First-principles data

Q: What does DFT-PBEsol give for hexagonal ZrTiAl intermetallic [P6_3/mmc]?
A: The net magnetic moment is 0.00 μB/atom.

Q: What does DFT-r2SCAN give for trigonal rubidium barium niobium sulfide RbBaNb2S6 [P-3m1]?
A: The net magnetic moment is 0.00 μB/atom.

Q: What does r²SCAN+U give for monoclinic lanthanum iron oxide La4Fe3O12 [C2]?
A: The net magnetic moment is 0.53 μB/atom.

Task: estimate the r²SCAN+rVV10 result for monoclinic NbSeCl3 [P2/c].
Answer: net magnetic moment 0.00 μB/atom

Task: estimate the r²SCAN+rVV10 result for orthorhombic cesium radium neptunium oxide Cs4RaNp3O12 [Amm2].
Answer: net magnetic moment 0.00 μB/atom

Q: What does r²SCAN+U+rVV10 give for monoclinic titanium chloride Ti2Cl5 [Cm] (remark: the magnetic order is undecided)?
A: The net magnetic moment is 0.43 μB/atom.

Q: What does DFT-PBE give for cubic hafnium ruthenium arsenide Hf4Ru7As6 [Im-3m]?
A: The net magnetic moment is 0.00 μB/atom.

Task: estimate the r²SCAN+rVV10 result for hexagonal BaAgBi intermetallic [P6_3/mmc].
Answer: net magnetic moment 0.00 μB/atom

Task: estimate the r²SCAN+rVV10 result for KAg2TaSe4 [Ama2].
Answer: net magnetic moment 0.00 μB/atom

Task: estimate the DFT-PBE result for tetragonal NH4ReO4 [I4_1/a].
Answer: net magnetic moment 0.00 μB/atom

Q: What does r²SCAN+U give for trigonal lithium cobalt chromium oxide Li4Co3CrO8 [P-3m1]?
A: The net magnetic moment is 0.00 μB/atom.

Q: What does DFT-r2SCAN give for cubic NbW intermetallic [Fd-3m]?
A: The net magnetic moment is 0.00 μB/atom.

Q: What does r²SCAN+U give for rhombohedral calcium cobalt fluoride CaCoF6 [R-3] (remark: the magnetic order is undecided)?
A: The net magnetic moment is 0.12 μB/atom.

Task: estimate the r²SCAN+rVV10 result for orthorhombic Bi2Se2S [Pnma].
Answer: net magnetic moment 0.00 μB/atom

Q: What does DFT-r2SCAN give for tetragonal Ta4CoIr intermetallic [I422]?
A: The net magnetic moment is 0.00 μB/atom.

Q: What does DFT-r2SCAN give for rhombohedral BaLaScTcO6 [R3]?
A: The net magnetic moment is 0.00 μB/atom.